Calculated properties

## diamond cubic Si (Fd-3m), As on Si's site next to N on Si's site, charge 0, atom: Si with 1 N at 1.83 Å and 3 Si at 2.35 to 2.43 Å, 1.8 Å from the defect
HSE06 ΔSCF on r²SCAN geometries results
remark: such values missed their lab check; one k-point can split like atoms by about 0.3 eV; the frozen core may make Si's shifts 10 to 20% too large
Si 2p binding energy shift with respect to the pristine bulk: 0.95 eV

## beta-Si$_3$N$_4$ (P6$_3$/m), Ge on the N site, charge +1, on the N site with 3 Si at 1.73 Å, atom: Si with 3 N at 1.70 to 1.72 Å and 1 Ge at 2.19 Å, 2.2 Å from the defect
HSE06 ΔSCF on r²SCAN geometries results
remark: such values missed their lab check; the frozen core may make Si's shifts 10 to 20% too large
Si 2p binding energy shift with respect to the pristine bulk: -0.25 eV

## SiO$_2$ on (001) silicon (model 2), Si atom (bonded to 1 H at 1.48 Å, 1 O at 1.62 Å and 2 Si at 2.30 to 2.31 Å; bonded to the added H; 2.3 Å into the Si from the interface) at a regular Si-Si bond with added H (charge 0; spin moment 1 μB; 1.8 Å into the Si from the interface) in a stack
PBEsol ΔSCF on HSE06 geometries results
remark: atoms' shifts narrowly missed their lab check; one small model of the interface; the mean of any spin-split line; atoms move off their sites; the passivant doesn't stay bonded at the defect; the named bond stays whole, and another breaks; the frozen core made Si's shifts 12% too large in test molecules
Si 2p core-level binding-energy shift ΔE$_B$ from the average peak position inside the pristine silicon: 0.56 eV

## Al$_{0.25}$Ga$_{0.75}$N capped with Si$_3$N$_4$ on its polar surfaces, Si atom (bonded to 3 N at 1.76 to 1.82 Å; 1.6 Å from the defect's centre; 3.8 Å into the amorphous Si3N4 from the interface at the metal face (0001) of Al0.25Ga0.75N) at an N vacancy (charge -1; 3.4 Å into the amorphous Si3N4 from the interface at the metal face (0001) of Al0.25Ga0.75N) in a stack
r²SCAN ΔSCF on HSE06 geometries results
remark: atoms' shifts narrowly missed their lab check; one small model of the interface; the frozen core made Si's shifts 12% too large in test molecules
Si 2p CLS vs. the same atom with the defect absent: -2.02 eV

## film of HfO$_2$ on SiO$_2$-covered Si(001), Si atom (bonded to 4 Si at 2.34 to 2.35 Å; 2.7 Å from the defect's centre; 7.2 Å into the Si from the Si/SiO2 interface at the channel's lower face) at interstitial H (charge -1; 7.4 Å into the Si from the Si/SiO2 interface at the channel's lower face) in a stack
r²SCAN ΔSCF on HSE06 geometries results
remark: atoms' shifts narrowly missed their lab check; one small model of the interface; the frozen core made Si's shifts 12% too large in test molecules
Si 2p core-level binding-energy shift ΔE$_B$ from the average peak position inside the pristine silicon: -0.43 eV

## alpha-quartz SiO2 (P3221), Al on Si's site, charge -1, atom: Si with 4 O at 1.58 to 1.64 Å, 3.1 Å from the defect
HSE06 ΔSCF on r²SCAN geometries results
remark: such values missed their lab check; the frozen core may make Si's shifts 10 to 20% too large
Si 2p binding energy shift with respect to the pristine bulk: -1.36 eV

## SiO$_2$ on (001)-oriented Si$_{0.75}$Ge$_{0.25}$ strained to match the silicon lattice, Si atom (bonded to 3 O at 1.58 to 1.59 Å and 1 F at 1.67 Å; bonded to the added F; 3.5 Å into the amorphous SiO2 from the interface) at an O vacancy with added F (charge +1; 1.8 Å into the amorphous SiO2 from the interface) in a stack
PBEsol ΔSCF on HSE06 geometries results
remark: atoms' shifts narrowly missed their lab check; one small model of the interface; the alloy is an ordered stand-in; a final state kept from drawing electrons into an empty level; the frozen core made Si's shifts 12% too large in test molecules; includes this model's interface dipole
Si 2p core-level shift relative to the mean binding energy inside defect-free Si$_{0.75}$Ge$_{0.25}$: 4.98 eV
Si 2p initial-state shift with respect to the average binding energy in the interior of the Si$_{0.75}$Ge$_{0.25}$ without the defect: 2.82 eV
Si 2p CLS, final-state term (zero at the mean line inside defect-free Si$_{0.75}$Ge$_{0.25}$): 2.16 eV

## a-Al$_2$O$_3$/a-SiO$_2$ stack, Si atom (bonded to 4 O at 1.59 to 1.64 Å; 6.0 Å into the amorphous SiO2 from the interface) in a stack
PBEsol ΔSCF on HSE06 geometries results
remark: atoms' shifts narrowly missed their lab check; one small model of the interface; the frozen core made Si's shifts 12% too large in test molecules
Si 2p BE shift (reference: mean peak position inside the amorphous SiO$_2$ film): -0.14 eV
initial-state ΔBE(Si 2p) vs. mean line in the a-SiO$_2$ interior: -0.15 eV
final-state (relaxation) component of the Si 2p chemical shift referenced to the mean peak position inside the amorphous SiO$_2$: 0.01 eV